First-principles data

When a neutral Pt-on-Al antisite in CaPtAl [Pbcm] (pure-element reservoirs, 24-atom supercell) is calculated with PET-MAD-S 1.6 (machine-learned potential), the formation energy is 0.35 eV.